Compound  Symmetry  Functional  Bulk modulus K [GPa]
TiSn2O6  P42/mnm  r2SCAN  217